DFT results

* OCH3-terminated α-cristobalite SiO2(101) at 4.9 OCH3 nm⁻², etch step (*O)3Si(OCH3) + HF(g) → (*O)3SiF + CH3OH(g) (HF replacing OCH3), supercell cross-section 1.63 nm²: r²SCAN+rVV10 E_HOMO − E_vac of the slab (after the step, any gaseous product desorbed) -6.81 eV, lowest unoccupied energy level of the slab relative to vacuum after the reaction step and removal of any gaseous product -0.60 eV, Δμ_⊥ per cell (outward positive, post-step minus pre-step surface, any gas product gone) -0.13 e Å